Relaxed structures from a DFT study of these cases:
- C on O's site with added F near the interface of amorphous SiO2 on amorphous InGaZnO4
- C on O's site near the interface of amorphous SiO2 on amorphous InGaZnO4

They can include metastable forms and reference structures, such as a clean host or a free molecule. Learned potentials proposed many of the starting structures, and made any amorphous part.

A periodic cell (CFGa20In20O149Si35Zn20, charge +3), relaxed in HSE06:
246
Lattice="11 0 0 0 11 0 0 0 26.3236" pbc="T T T"
O 6.898 4.575 0.023
Si 9.334 10.069 0.034
O 4.719 10.357 0.129
O 9.858 0.531 0.248
O 7.641 10.008 0.197
Zn 8.946 2.109 0.301
Zn 0.49 5.888 0.429
O 6.769 1.94 0.482
O 1.619 7.534 0.508
O 4.688 3.766 0.624
Ga 6.285 0.184 0.716
O 2.139 2.489 0.701
O 2.081 10.4 0.821
In 5.434 5.84 0.916
O 9.59 6.103 0.935
O 6.664 7.51 1.11
O 10.05 9.106 1.148
O 9.261 3.272 1.841
In 8.65 7.654 1.784
Ga 1 8.823 1.83
Zn 3.078 3.877 1.896
O 1.217 4.811 2.03
In 1.967 1.018 2.163
O 6.085 10.902 2.511
Ga 10.853 3.663 2.61
O 4.394 5.486 2.709
Zn 4.662 9.472 2.688
Zn 7.942 2.559 2.933
O 2.791 8.533 2.864
O 0.077 7.577 3.028
O 0.759 10.284 3.194
O 3.534 0.01 3.34
O 0.565 2.105 3.285
O 3.267 2.576 3.402
O 6.195 2.948 3.471
O 8.219 8.671 3.534
Zn 0.986 6.006 3.67
Zn 3.78 7.084 3.747
Ga 5.626 4.641 3.834
O 7.083 5.764 3.8
Zn 7.557 10.45 3.784
In 5.081 1.28 4.014
O 8.568 1.127 4.065
O 10.49 4.637 4.196
Ga 2.303 9.904 4.161
O 5.225 8.349 4.289
In 10.631 0.746 4.566
In 10.051 8.375 4.629
Zn 6.972 7.576 4.759
In 8.637 5.142 5.021
O 2.459 6.264 4.953
Ga 2.549 2.204 5.08
O 6.37 0.053 5.29
O 1.634 0.609 5.442
O 4.868 4.683 5.509
O 9.87 10.137 5.607
O 8.737 7.09 5.708
O 2.791 9.2 5.762
O 4.126 1.656 5.886
O 1.893 3.651 6.019
Zn 10.982 3.73 5.954
Zn 5.21 9.484 5.966
O 7.622 3.645 6.079
O 0.319 7.519 6.099
In 7.901 1.45 6.158
O 10.072 2.014 6.239
Ga 3.177 5.014 6.266
Ga 2.095 7.63 6.418
Ga 5.737 3.851 6.937
O 9.789 4.972 6.923
O 6.377 8.167 6.96
In 2.196 10.662 7.311
O 6.22 2.135 7.44
O 3.316 6.58 7.365
Ga 10.133 6.825 7.351
Zn 10.049 10.078 7.503
Ga 4.736 1.096 7.615
O 4.451 10.262 7.651
O 3.924 4.007 7.798
O 8.07 10.865 7.826
Ga 8.278 4.237 7.953
O 6.576 5.135 7.983
Zn 5.407 6.751 7.979
Ga 7.618 8.971 8.032
Zn 10.52 1.877 8.183
O 9.35 8.331 8.176
O 0.39 0.153 8.342
O 1.758 8.823 8.274
O 3.004 1.299 8.477
O 8.64 2.468 8.605
O 0.631 6.299 8.55
Ga 2.63 3.1 8.662
O 0.811 3.303 8.873
Ga 7.562 1.035 9.247
O 9.18 5.239 9.274
Ga -0.001 4.849 9.424
In 2.39 7.154 9.366
O 5.663 0.872 9.532
O 4.557 7.643 9.545
In 4.931 9.732 9.713
O 6.963 9.162 9.755
Zn 0.705 9.503 9.836
Zn 5.213 2.534 10.456
O 3.303 2.923 10.486
O 6.704 3.856 10.661
O 3.129 5.788 10.736
O 10.238 10.288 10.714
O 3.185 10.108 10.786
O 8.063 0.687 11.016
In 2.607 1.003 10.96
C 7.052 5.009 11.057
Ga 8.93 5.648 11.065
O 6.285 5.985 11.215
Ga 4.606 6.736 11.238
O 1.393 8.142 11.186
In 8.424 9.425 11.222
O 10.84 5.209 11.256
Ga 10.147 0.891 11.703
O 9.611 2.706 11.727
O 9.089 7.362 11.698
Zn 2.933 4.238 11.819
O 0.926 1.458 11.97
O 4.647 8.265 12.234
O 5.635 2.075 12.285
In 7.691 2.444 12.32
In 0.209 6.955 12.487
Zn 10.869 3.802 12.829
In 2.679 8.946 12.793
O 3.367 0.967 12.995
O 7.508 9.25 13.085
O 4.181 5.196 13.234
F 7.107 4.24 13.326
O 9.716 10.878 13.297
O 1.831 4.29 13.419
Si 4.902 1.23 13.488
O 2.075 6.925 13.574
O 10.061 5.494 13.694
Zn 8.458 7.628 13.685
Ga 5.654 8.922 13.673
O 5.749 10.865 13.662
O 10.35 8.315 13.838
O 1.219 10.197 13.822
Si 2.751 5.526 14.037
In 1.548 1.364 14.086
Si 10.658 9.851 14.16
Zn 7.721 10.922 14.168
O 8.103 1.829 14.312
O 10.741 2.458 14.287
O 6.468 7.443 14.495
In 5.414 4.082 14.597
O 3.938 9.102 14.607
O 4.908 2.177 14.764
Si 9.38 2.432 15.157
Si 9.683 5.376 15.266
O 8.565 6.559 15.535
O 9.021 3.947 15.582
O 3.223 5.473 15.584
O 10.223 10.092 15.708
Si 6.921 6.611 15.817
O 2.067 1.858 15.939
O 6.32 5.164 15.942
O 10.998 5.607 16.155
Si 3.936 9.575 16.176
O 5.277 10.467 16.33
O 9.612 1.53 16.465
O 7.779 10.72 16.467
O 2.632 10.406 16.591
Si 9.385 10.968 16.774
O 4.287 3.646 17.047
Si 3.45 5.026 17.147
Si 2.352 0.908 17.187
O 6.571 7.407 17.164
O 4.109 8.34 17.174
Si 6.383 0.102 17.294
O 6.161 1.699 17.418
Si 0.467 5.448 17.693
O 1.975 4.854 17.765
Si 4.831 2.445 18
O 4.37 6.016 18.029
Si 5.164 7.423 17.981
O 3.643 1.359 18.07
O 1.108 0.86 18.2
O 0.462 6.935 18.325
O 9.795 10.648 18.28
O 10.445 4.471 18.464
O 6.393 10.45 18.759
Si 10.807 0.641 19.105
O 9.969 1.998 19.333
O 5.234 3.051 19.436
O 5.627 8.015 19.416
O 2.503 8.069 19.624
Si 10.243 3.521 19.757
Si 1.059 7.345 19.762
Si 5.778 9.554 19.956
O 4.252 9.929 20.346
O 0.226 0.001 20.506
O 3.055 3.987 20.502
O 0.08 8.373 20.526
O 0.586 3.496 20.639
O 1.258 6.003 20.622
Si 4.635 3.824 20.711
O 9.01 4.083 20.655
O 5.216 5.33 20.859
Si 3.245 8.786 20.882
Si 1.687 4.542 21.125
O 6.646 9.76 21.285
Si 0.546 9.686 21.366
O 2.111 9.535 21.745
O 3.97 7.621 21.753
O 4.936 2.998 22.062
Si 4.95 6.379 22.06
Si 8.768 3.949 22.242
O 6.399 6.95 22.434
O 7.519 2.99 22.548
O 1.836 4.667 22.729
O 8.824 8.013 22.774
O 10.771 9.788 22.756
Si 6.695 10.36 22.801
O 6.026 0.823 22.909
O 10.163 3.457 22.896
Si 6.087 2.416 23.021
O 8.477 5.388 22.974
O 8.276 10.574 23.121
Si 7.799 6.851 23.177
O 4.314 5.525 23.307
Si 9.363 9.419 23.388
Si 2.879 5.035 23.891
O 6.013 9.385 23.87
Si 10.57 3.502 24.457
O 5.791 2.867 24.563
O 2.357 6.33 24.743
O 0.706 2.401 24.785
O 2.965 3.688 24.809
O 7.564 6.902 24.796
O 9.594 9.28 24.975
O 2.929 0.903 25.123
O 10.879 4.977 25.09
O 2.873 9.092 25.063
O 9.1 3.246 25.151
Si 2.207 2.363 25.401
In 8.713 5.295 25.608
In 6.218 8.439 25.602
Si 2.796 7.579 25.677
Si 3.142 10.473 25.893
Si 5.979 3.236 26.114
O 4.345 7.276 26.15

A periodic cell (CFGa20In20O149Si35Zn20, charge +2, net moment 1 μB), relaxed in HSE06:
246
Lattice="11 0 0 0 11 0 0 0 26.3236" pbc="T T T"
O 6.867 4.531 0.005
Si 9.32 10.05 0.104
O 4.749 10.283 0.081
O 7.625 9.934 0.185
O 9.759 0.516 0.447
O 6.707 1.871 0.399
Zn 8.836 2.114 0.543
O 1.565 7.468 0.53
O 4.644 3.736 0.584
Zn 0.44 5.791 0.561
Ga 6.287 0.131 0.73
O 2.172 2.449 0.733
O 2.132 10.39 0.831
In 5.394 5.782 0.916
O 9.531 6.014 1
O 6.612 7.463 1.153
O 10.001 9.015 1.185
In 8.598 7.577 1.84
Ga 0.971 8.709 1.898
Zn 3.046 3.819 1.958
In 1.974 0.965 2.208
O 9.101 3.147 2.159
O 1.102 4.69 2.151
O 6.095 10.758 2.505
O 4.352 5.375 2.697
Zn 4.654 9.346 2.691
Ga 10.743 3.555 2.8
O 2.771 8.428 2.853
O 0.065 7.455 3.093
O 0.813 10.232 3.133
O 6.058 2.781 3.21
O 0.53 1.991 3.346
Zn 7.914 2.393 3.428
O 3.565 10.899 3.376
O 3.217 2.493 3.465
O 8.201 8.465 3.677
Ga 5.585 4.452 3.785
Zn 0.899 5.853 3.813
Zn 3.72 6.961 3.764
Zn 7.459 10.225 3.835
O 7.048 5.566 3.92
In 5.092 1.159 4.045
O 8.607 0.758 4.234
Ga 2.3 9.794 4.168
O 5.191 8.199 4.262
O 10.397 4.49 4.424
In 10.694 0.54 4.579
Zn 6.875 7.339 4.844
In 10.003 8.058 4.759
O 2.444 6.117 4.976
Ga 2.628 2.142 5.184
In 8.44 4.85 5.302
O 6.26 10.862 5.315
O 1.802 0.51 5.45
O 4.826 4.533 5.458
O 7.344 3.073 5.632
O 10.619 9.758 5.641
O 2.733 8.978 5.731
O 8.672 6.86 5.869
O 4.308 1.793 5.99
Zn 5.111 9.289 5.968
Zn 10.913 3.507 6.115
O 1.881 3.502 6.216
O 0.238 7.019 6.18
In 7.925 1.112 6.345
O 10.141 1.708 6.306
Ga 3.188 4.906 6.271
Ga 1.974 7.482 6.508
Ga 5.694 3.462 6.769
O 6.2 7.86 6.925
O 9.524 4.564 7.156
In 2.189 10.455 7.274
O 3.217 6.403 7.431
Ga 10.032 6.392 7.44
Zn 10.13 10.085 7.428
O 8.257 10.217 7.421
O 4.345 10.105 7.636
O 6.252 1.801 7.687
O 6.634 4.82 7.739
Ga 4.656 0.919 7.763
O 4.008 3.921 7.81
Zn 5.261 6.459 8.009
Ga 7.523 8.605 7.952
O 1.674 8.589 8.193
Zn 10.537 1.682 8.296
O 2.919 1.244 8.438
O 0.483 10.973 8.381
O 8.607 2.04 8.497
Ga 2.577 3.056 8.524
Ga 8.082 3.888 8.508
O 8.826 7.369 8.548
O 0.46 6.058 8.723
O 0.763 3.139 8.897
In 2.281 7.008 9.417
Ga 7.025 1.363 9.53
O 4.525 7.492 9.6
Ga 10.958 4.587 9.693
O 9.141 4.815 9.733
O 6.965 9.071 9.672
O 5.261 0.616 9.754
In 4.867 9.52 9.806
O 6.871 3.183 10.015
Zn 0.945 9.678 9.974
Ga 8.536 6.508 10.218
O 3.286 3.113 10.382
Zn 5.111 3.632 10.614
O 2.941 10.098 10.724
O 10.317 10.527 10.653
In 3.038 1.105 10.817
O 3.109 5.783 10.831
O 5.871 5.493 11.027
In 8.488 9.637 10.979
O 7.833 0.764 11.134
O 1.407 8.136 11.162
O 0.503 5.046 11.382
C 7.098 5.746 11.394
O 9.362 7.651 11.355
O 9.797 2.753 11.506
Ga 4.512 6.72 11.498
Ga 10.459 1.04 11.692
Zn 2.32 4.258 11.65
O 1.218 1.587 11.872
In 7.804 2.896 11.913
O 4.7 8.466 12.147
O 5.712 2.756 12.435
In 0.146 6.995 12.36
F 7.071 6.405 12.61
Zn 10.775 3.932 12.805
In 2.654 9.041 12.756
O 7.522 9.393 12.818
O 3.576 1.222 12.867
O 9.85 0.096 13.251
Zn 7.84 0.326 13.346
O 4.29 5.727 13.283
Si 5.058 1.579 13.422
O 5.888 0.19 13.471
O 2.123 4.318 13.577
O 10.082 5.624 13.641
O 1.997 7.066 13.606
Ga 5.725 9.233 13.584
O 10.389 8.494 13.708
Zn 8.505 8.025 13.763
O 1.294 10.359 13.789
In 1.73 1.594 13.949
O 8.17 2.212 13.946
Si 2.808 5.734 14.01
Si 10.733 10.012 14.113
O 10.819 2.609 14.194
O 4.005 9.366 14.505
In 5.11 4.251 14.669
O 6.616 8.031 14.739
O 4.91 2.304 14.836
Si 9.393 2.596 14.978
Si 9.715 5.534 15.218
O 6.585 5.351 15.251
O 9.075 4.092 15.514
O 8.664 6.772 15.51
O 3.327 5.607 15.583
O 10.244 10.178 15.644
Si 7.002 6.797 15.711
O 2.127 1.931 15.859
O 0.018 5.708 16.143
Si 4.031 9.728 16.108
O 9.518 1.62 16.243
O 5.325 10.666 16.291
O 2.717 10.491 16.632
O 7.815 10.748 16.62
Si 9.395 0.074 16.689
O 4.436 3.857 17.005
O 4.278 8.416 16.997
Si 2.427 1.026 17.132
Si 3.435 5.143 17.158
O 6.574 7.104 17.224
Si 6.429 0.234 17.305
O 6.261 1.849 17.399
O 1.96 4.837 17.698
Si 0.47 5.502 17.676
Si 4.928 2.592 17.949
O 3.715 1.546 17.983
Si 5.177 7.477 17.95
O 4.233 6.167 18.099
O 1.209 1.058 18.177
O 9.938 10.788 18.166
O 0.549 6.985 18.306
O 10.445 4.566 18.494
O 6.291 10.634 18.795
Si 10.903 0.749 19.047
O 10.016 2.075 19.311
O 5.639 8.146 19.343
O 5.287 3.194 19.394
O 2.545 8.126 19.651
Si 10.26 3.589 19.778
Si 1.101 7.398 19.759
Si 5.759 9.659 19.959
O 0.321 0.049 20.425
O 4.243 9.99 20.42
O 3.075 4.043 20.466
O 0.094 8.423 20.491
O 1.285 6.054 20.621
O 0.604 3.551 20.657
Si 4.656 3.89 20.697
O 9.045 4.116 20.719
O 5.223 5.394 20.886
Si 3.256 8.826 20.938
Si 1.717 4.591 21.121
Si 0.546 9.743 21.331
O 6.657 9.787 21.281
O 4.004 7.664 21.793
O 2.09 9.545 21.784
O 4.949 3.009 22.009
Si 4.969 6.412 22.115
Si 8.783 3.95 22.305
O 6.433 6.949 22.485
O 7.513 3.003 22.56
O 1.865 4.689 22.717
O 10.715 9.883 22.679
Si 6.673 10.358 22.816
O 6.003 0.826 22.895
O 8.857 8.029 22.858
Si 6.072 2.421 23.006
O 10.137 3.411 23.001
O 8.5 5.39 23.052
Si 7.825 6.866 23.25
O 8.242 10.584 23.168
O 4.321 5.536 23.339
Si 9.372 9.472 23.422
Si 2.88 5.026 23.912
O 5.993 9.36 23.863
O 5.742 2.887 24.525
Si 10.553 3.425 24.569
O 0.712 2.335 24.841
O 2.942 3.662 24.801
O 2.335 6.31 24.751
O 7.572 6.913 24.861
O 9.695 9.397 24.995
O 2.964 0.881 25.125
O 2.838 9.055 25.08
O 10.875 4.912 25.171
O 9.114 3.163 25.309
Si 2.226 2.328 25.433
In 8.693 5.245 25.639
In 6.164 8.432 25.635
Si 2.752 7.547 25.708
Si 3.156 10.442 25.896
Si 5.939 3.194 26.094
O 4.303 7.245 26.179

A periodic cell (CFGa20In20O149Si35Zn20, charge +1), relaxed in HSE06:
246
Lattice="11 0 0 0 11 0 0 0 26.3236" pbc="T T T"
O 6.863 4.536 0
Si 9.308 10.054 0.095
O 4.755 10.298 0.052
O 7.615 9.945 0.179
O 9.747 0.528 0.4
O 6.697 1.878 0.391
O 1.564 7.481 0.534
Zn 8.821 2.122 0.568
O 4.636 3.752 0.57
Zn 0.441 5.797 0.557
Ga 6.279 0.141 0.734
O 2.174 2.46 0.725
O 2.148 10.412 0.831
In 5.396 5.791 0.921
O 9.534 6.025 0.992
O 6.633 7.458 1.138
O 9.993 9.033 1.183
In 8.613 7.581 1.858
Ga 0.975 8.714 1.92
Zn 3.038 3.832 1.961
O 1.091 4.699 2.141
In 1.98 0.982 2.214
O 9.076 3.153 2.177
O 6.089 10.757 2.502
O 4.345 5.386 2.692
Zn 4.649 9.357 2.721
Ga 10.726 3.566 2.797
O 2.757 8.443 2.867
O 0.042 7.465 3.093
O 0.815 10.247 3.13
O 6.035 2.788 3.183
O 0.505 1.994 3.32
O 3.569 10.91 3.385
Zn 7.904 2.437 3.503
O 3.196 2.497 3.451
O 8.2 8.477 3.677
Ga 5.586 4.459 3.779
Zn 0.884 5.861 3.816
Zn 3.714 6.971 3.772
Zn 7.461 10.237 3.837
O 7.044 5.579 3.911
In 5.097 1.17 4.062
O 8.608 0.758 4.24
Ga 2.292 9.825 4.191
O 5.186 8.202 4.266
O 10.392 4.515 4.408
In 10.691 0.553 4.581
In 9.995 8.07 4.78
Zn 6.873 7.348 4.854
O 2.43 6.134 4.968
Ga 2.64 2.153 5.188
In 8.435 4.875 5.32
O 6.264 10.862 5.315
O 1.808 0.52 5.449
O 4.819 4.545 5.447
O 7.378 3.073 5.548
O 10.639 9.769 5.639
O 2.742 8.994 5.741
O 8.66 6.878 5.865
O 4.31 1.806 5.988
Zn 5.122 9.298 5.984
Zn 10.916 3.528 6.098
O 1.874 3.526 6.173
O 0.233 7.033 6.198
O 10.148 1.727 6.295
Ga 3.176 4.921 6.268
In 7.93 1.118 6.363
Ga 1.969 7.506 6.517
Ga 5.675 3.462 6.751
O 6.215 7.861 6.912
O 9.539 4.563 7.143
In 2.243 10.483 7.293
O 3.225 6.427 7.412
Zn 10.161 10.097 7.438
O 8.283 10.198 7.414
Ga 10.058 6.374 7.477
O 6.282 1.875 7.635
O 4.371 10.12 7.645
O 6.653 4.809 7.705
Ga 4.75 0.916 7.845
O 3.999 3.951 7.799
Ga 7.551 8.582 7.949
Zn 5.277 6.462 8.005
O 1.681 8.605 8.202
Zn 10.575 1.706 8.271
O 0.522 0.005 8.363
O 2.992 1.254 8.483
O 8.636 2.02 8.496
Ga 8.057 3.861 8.536
O 8.84 7.342 8.549
Ga 2.624 3.066 8.573
O 0.501 6.029 8.719
O 0.802 3.134 8.909
In 2.306 7.008 9.413
O 4.546 7.507 9.57
O 5.454 0.57 9.708
Ga 7.178 1.354 9.656
Ga 10.969 4.574 9.709
O 9.155 4.814 9.701
O 7.003 8.977 9.687
In 4.927 9.522 9.857
Zn 0.981 9.655 9.967
O 6.914 3.147 10.054
Ga 8.468 6.487 10.235
O 3.305 3.097 10.415
Zn 5.148 3.607 10.671
O 2.978 10.121 10.717
O 10.383 10.466 10.659
O 3.162 5.788 10.8
In 2.865 1.121 10.859
O 5.88 5.443 11.049
In 8.552 9.545 10.98
O 8.056 0.652 11.123
O 1.446 8.118 11.162
O 9.409 7.607 11.317
O 0.543 5.048 11.38
Ga 4.591 6.717 11.447
O 9.765 2.807 11.488
C 7.164 5.604 11.493
Ga 10.29 1.045 11.629
Zn 2.379 4.306 11.664
O 1.098 1.585 11.886
In 7.891 3.52 12.007
O 4.72 8.477 12.108
In 0.153 6.986 12.361
O 5.642 2.842 12.519
F 7.071 6.457 12.634
In 2.666 9.021 12.748
Zn 10.864 3.888 12.791
O 7.518 9.41 12.811
O 3.51 1.233 12.877
Zn 7.791 0.471 13.148
O 9.82 0.123 13.253
O 4.287 5.769 13.274
O 5.855 0.218 13.388
Si 4.998 1.589 13.431
O 2.138 4.344 13.579
O 10.095 5.589 13.63
O 1.989 7.082 13.616
Ga 5.745 9.249 13.551
O 10.351 8.496 13.677
Zn 8.466 8.04 13.776
O 1.27 10.332 13.773
O 8.157 2.32 13.865
In 1.654 1.534 13.958
Si 2.818 5.76 14.028
Si 10.695 10.015 14.079
O 10.81 2.627 14.225
In 5.185 4.207 14.434
O 4.014 9.37 14.477
O 6.581 8.028 14.742
O 4.863 2.291 14.862
Si 9.355 2.614 14.948
Si 9.707 5.527 15.201
O 6.519 5.329 15.279
O 9.056 4.098 15.532
O 8.634 6.753 15.472
O 3.308 5.656 15.591
O 10.232 10.17 15.625
Si 6.971 6.778 15.693
O 2.071 1.888 15.865
O 0.002 5.719 16.136
Si 4.037 9.717 16.082
O 9.438 1.607 16.195
O 5.317 10.672 16.264
O 2.717 10.461 16.62
O 7.798 10.705 16.634
Si 9.369 0.064 16.655
O 4.412 3.846 17.012
O 4.297 8.411 16.977
Si 2.426 0.994 17.127
Si 3.444 5.141 17.132
O 6.587 7.094 17.22
Si 6.416 0.229 17.29
O 6.262 1.843 17.389
O 1.962 4.847 17.689
Si 0.474 5.503 17.659
Si 4.918 2.587 17.923
Si 5.184 7.465 17.934
O 3.723 1.517 17.96
O 4.234 6.164 18.095
O 9.933 10.799 18.132
O 1.236 1.012 18.211
O 0.536 6.987 18.296
O 10.452 4.571 18.492
O 6.262 10.634 18.784
Si 10.896 0.735 19.033
O 10.029 2.075 19.289
O 5.632 8.141 19.334
O 5.277 3.164 19.388
O 2.532 8.134 19.634
Si 1.095 7.393 19.743
Si 10.262 3.587 19.765
Si 5.748 9.654 19.945
O 0.266 0.031 20.427
O 4.236 9.986 20.42
O 3.066 4.017 20.474
O 0.085 8.404 20.492
O 1.297 6.051 20.603
O 0.592 3.553 20.665
Si 4.65 3.869 20.682
O 9.039 4.098 20.709
O 5.209 5.378 20.873
Si 3.245 8.823 20.924
Si 1.714 4.589 21.116
Si 0.53 9.729 21.326
O 6.65 9.789 21.267
O 3.987 7.653 21.776
O 2.079 9.546 21.769
O 4.949 3 22.004
Si 4.958 6.404 22.095
Si 8.778 3.941 22.295
O 6.422 6.942 22.458
O 7.513 2.989 22.556
O 1.855 4.709 22.713
O 10.717 9.857 22.688
O 8.844 8.021 22.842
Si 6.672 10.351 22.804
O 6 0.819 22.902
Si 6.068 2.415 23.003
O 10.126 3.408 23.004
O 8.488 5.384 23.029
O 8.244 10.578 23.148
Si 7.811 6.857 23.231
O 4.315 5.539 23.33
Si 9.363 9.457 23.416
O 6.003 9.343 23.848
Si 2.874 5.037 23.908
O 5.738 2.893 24.518
Si 10.545 3.431 24.573
O 0.708 2.345 24.838
O 2.936 3.67 24.789
O 2.338 6.321 24.755
O 7.558 6.904 24.841
O 9.669 9.376 24.992
O 2.959 0.892 25.11
O 2.833 9.065 25.079
O 10.871 4.923 25.161
O 9.113 3.173 25.325
Si 2.222 2.337 25.428
In 8.687 5.255 25.64
In 6.169 8.44 25.635
Si 2.752 7.56 25.713
Si 3.159 10.457 25.89
Si 5.931 3.202 26.089
O 4.303 7.259 26.184

A periodic cell (CFGa20In20O149Si35Zn20, charge +1), relaxed in HSE06:
246
Lattice="11 0 0 0 11 0 0 0 26.3236" pbc="T T T"
O 4.778 10.283 0.038
Si 9.327 10.028 0.091
O 7.633 9.919 0.166
O 9.768 0.501 0.386
O 6.725 1.864 0.358
O 1.561 7.468 0.527
Zn 8.857 2.104 0.563
O 4.654 3.732 0.56
Zn 0.447 5.765 0.589
Ga 6.309 0.133 0.703
O 2.2 2.455 0.736
O 2.18 10.42 0.829
In 5.393 5.772 0.887
O 9.533 6.005 0.978
O 6.613 7.45 1.142
O 10 9.011 1.194
In 8.604 7.556 1.828
Ga 0.978 8.673 1.928
Zn 3.038 3.829 1.979
In 2.007 0.967 2.22
O 9.118 3.103 2.179
O 1.101 4.675 2.171
O 6.122 10.735 2.469
O 4.37 5.362 2.679
Zn 4.683 9.33 2.672
Ga 10.744 3.531 2.845
O 2.796 8.418 2.829
O 6.078 2.765 3.118
O 0.075 7.427 3.101
O 0.855 10.215 3.129
O 0.56 1.967 3.358
O 3.61 10.891 3.38
Zn 7.96 2.391 3.515
O 3.238 2.498 3.489
Ga 5.608 4.417 3.745
Zn 3.726 6.948 3.746
O 8.211 8.428 3.662
Zn 7.51 10.209 3.78
Zn 0.856 5.812 3.889
In 5.153 1.159 4.008
O 7.069 5.506 3.983
O 8.692 0.673 4.219
O 5.212 8.177 4.231
Ga 2.341 9.778 4.164
O 10.405 4.446 4.462
In 10.754 0.501 4.606
Zn 6.889 7.306 4.814
In 9.991 8.027 4.768
O 2.485 6.067 4.961
Ga 2.715 2.126 5.222
O 6.308 10.844 5.254
O 4.861 4.446 5.435
O 1.877 0.499 5.462
O 7.399 2.861 5.465
In 8.312 4.793 5.534
O 10.742 9.688 5.647
O 2.782 8.925 5.7
O 8.663 6.851 5.891
Zn 5.14 9.368 5.885
O 4.413 1.804 5.994
Zn 10.968 3.482 6.118
O 0.241 6.909 6.111
O 10.213 1.669 6.324
O 2.008 3.477 6.347
Ga 3.292 4.921 6.264
In 8.008 1.007 6.362
Ga 1.935 7.465 6.478
Ga 5.759 3.295 6.679
O 6.224 7.929 6.869
O 9.656 4.525 7.177
In 2.236 10.42 7.284
O 6.938 4.57 7.418
O 3.179 6.384 7.425
Ga 10.046 6.369 7.442
O 8.38 10.126 7.364
Zn 10.258 9.938 7.462
O 4.36 10.087 7.602
O 6.33 1.669 7.688
Ga 4.694 0.875 7.839
O 4.178 3.891 7.916
Zn 4.877 7.164 7.921
Ga 7.555 8.596 7.959
O 1.593 8.549 8.07
Zn 10.568 1.623 8.327
O 2.933 1.255 8.378
Ga 2.552 3.058 8.423
O 0.538 10.938 8.421
O 8.66 1.965 8.542
Ga 8.169 3.784 8.536
O 8.835 7.354 8.534
O 0.463 6.069 8.723
O 0.746 3.135 8.881
In 2.133 7.127 9.497
Ga 7.026 1.408 9.617
O 4.292 7.741 9.625
Ga 10.962 4.591 9.688
O 9.15 4.828 9.715
O 6.935 9.043 9.662
O 5.212 0.673 9.797
Zn 5.011 4.026 9.81
O 6.795 3.227 9.932
In 4.894 9.637 10.064
Zn 0.935 9.88 10.127
Ga 8.459 6.508 10.217
O 3.243 3.211 10.29
O 10.27 10.639 10.682
O 5.785 5.593 10.833
O 3.088 5.87 10.793
O 2.867 10.248 10.811
In 2.991 1.264 10.855
In 8.48 9.623 10.994
O 7.782 0.655 11.103
O 1.339 8.244 11.186
O 9.366 7.677 11.285
O 0.496 5.086 11.379
C 7.056 5.669 11.377
O 9.578 2.833 11.508
Ga 4.508 6.767 11.509
Zn 2.348 4.327 11.632
Ga 10.319 1.171 11.703
O 1.109 1.74 11.869
In 7.642 3.535 11.956
O 4.682 8.57 12.12
In 0.086 7.048 12.373
F 6.913 6.536 12.496
O 5.644 2.877 12.621
Zn 10.668 3.962 12.725
In 2.604 9.127 12.797
O 7.486 9.466 12.843
O 3.495 1.288 12.897
Zn 7.738 0.559 13.138
O 9.775 0.215 13.271
O 4.28 5.874 13.267
O 5.815 0.254 13.471
Si 4.97 1.633 13.499
O 2.202 4.362 13.564
O 10.035 5.668 13.636
O 1.953 7.118 13.585
Ga 5.711 9.31 13.594
O 10.327 8.591 13.671
O 1.232 10.453 13.771
In 1.658 1.729 13.949
O 8.095 2.376 13.898
Zn 8.446 8.164 13.873
Si 2.805 5.811 14.016
Si 10.669 10.113 14.085
O 10.754 2.728 14.186
In 5.171 4.224 14.364
O 3.967 9.404 14.504
O 6.542 8.071 14.755
O 4.746 2.339 14.92
Si 9.31 2.676 14.946
O 6.507 5.362 15.194
Si 9.665 5.584 15.213
O 8.592 6.811 15.496
O 9.023 4.158 15.552
O 3.279 5.725 15.583
O 10.204 10.224 15.632
Si 6.921 6.797 15.68
O 1.965 1.954 15.895
O 10.965 5.784 16.138
Si 3.995 9.767 16.107
O 9.443 1.67 16.194
O 5.294 10.697 16.283
O 2.682 10.53 16.624
O 7.782 10.766 16.628
Si 9.351 0.132 16.659
O 4.408 3.917 17.014
O 4.245 8.461 17.001
Si 2.382 1.06 17.136
Si 3.412 5.185 17.118
O 6.506 7.075 17.203
Si 6.398 0.271 17.293
O 6.24 1.884 17.375
O 1.929 4.855 17.656
Si 0.454 5.537 17.653
O 3.695 1.585 17.94
Si 4.902 2.641 17.902
Si 5.129 7.496 17.94
O 4.157 6.214 18.11
O 9.912 10.851 18.135
O 1.224 1.055 18.254
O 0.554 7.013 18.303
O 10.427 4.613 18.491
O 6.261 10.676 18.79
Si 10.872 0.773 19.052
O 10.002 2.114 19.307
O 5.623 8.175 19.323
O 5.281 3.197 19.372
O 2.547 8.171 19.645
Si 1.118 7.416 19.749
Si 10.249 3.628 19.765
Si 5.755 9.682 19.944
O 0.228 0.052 20.442
O 4.251 10.02 20.441
O 3.066 4.007 20.474
O 0.1 8.419 20.497
O 0.587 3.588 20.65
O 1.336 6.075 20.607
Si 4.654 3.887 20.672
O 9.042 4.146 20.727
O 5.186 5.405 20.862
Si 3.255 8.859 20.938
Si 1.723 4.601 21.111
Si 0.529 9.75 21.33
O 6.672 9.793 21.259
O 3.996 7.686 21.791
O 2.083 9.588 21.769
O 4.978 3.016 21.987
Si 4.953 6.421 22.094
Si 8.794 3.945 22.31
O 6.43 6.93 22.457
O 7.538 2.981 22.557
O 1.858 4.702 22.71
O 10.722 9.854 22.697
O 8.851 8.008 22.84
Si 6.681 10.348 22.8
O 6.014 0.819 22.887
Si 6.085 2.415 22.989
O 10.15 3.412 23.006
O 8.493 5.375 23.076
Si 7.811 6.856 23.242
O 8.249 10.562 23.17
O 4.313 5.549 23.326
Si 9.372 9.442 23.422
O 5.998 9.341 23.835
Si 2.873 5.042 23.904
O 5.745 2.891 24.502
Si 10.57 3.419 24.576
O 2.331 6.331 24.735
O 0.732 2.332 24.844
O 2.942 3.683 24.797
O 7.556 6.912 24.851
O 9.691 9.34 24.994
O 2.992 0.899 25.11
O 2.836 9.068 25.078
O 10.895 4.906 25.173
O 9.134 3.154 25.318
Si 2.247 2.339 25.436
In 8.703 5.24 25.615
In 6.16 8.435 25.626
Si 2.746 7.559 25.704
Si 3.178 10.459 25.883
Si 5.951 3.19 26.073
O 4.298 7.25 26.171
O 6.878 4.528 26.303
